{"formula": "indium(III) phosphide", "case": "P-on-In antisite (P_In), charge +2, Td symmetry", "xc": "PBEsol at r2SCAN's lattice", "remark": "further local modes may be missing", "mean separation of the defect's phosphorus atom from 4 neighbouring phosphorus atoms in a cell of 64 lattice sites sampled at one k-point [Å]": 2.273}